DFT results

* rhombohedral Sc3ZrFe8 (space group R3m, #160): r²SCAN nearest neighbours (Fe–Fe) 2.49 Å, nearest neighbours (Sc–Fe) 2.91 Å, nearest neighbours (Zr–Fe) 2.92 Å
* Zn2SnSiN4 (space group Pmn21): r²SCAN bulk over shear modulus 1.96, longitudinal sound speed 7.19 km/s, transverse sound speed 3.96 km/s, mean sound speed 4.41 km/s, Debye temperature 578 K, minimum lattice thermal conductivity 1.6 W/(m K)